{"formula": "monolayer SnS2 on graphite", "xc": "r²SCAN+rVV10 with HSE06 band edges", "remark": "this method failed a lab check: a barrier's change between two contacts, against spectra", "n-type SBH [eV]": 0.259, "p-type SBH [eV]": 2.20}
{"formula": "Pm-3n W(110) on F-43m InP(110)", "xc": "r²SCAN+rVV10 with HSE06 band edges", "remark": "this method failed a lab check: a barrier's change between two metals on one substrate", "n-type SBH [eV]": 0.644, "p-type SBH [eV]": 0.738}
{"formula": "Be0.8Zr0.2O1.2/GaN insulator-semiconductor interface", "xc": "r²SCAN with hybrid band edges", "remark": "a learned potential made the glass; this method failed a lab check: barrier for electrons", "ΔEc (insulator minus the semiconductor) [eV]": 2.44}
{"formula": "orthorhombic AlO2H(100) with a face-centered cubic Al(111) overlayer, fit 2", "xc": "r²SCAN+rVV10 with HSE06 band edges", "remark": "this method failed a lab check: a barrier's change between two metals on one substrate", "n-type SBH [eV]": 3.32, "p-type SBH [eV]": 4.53}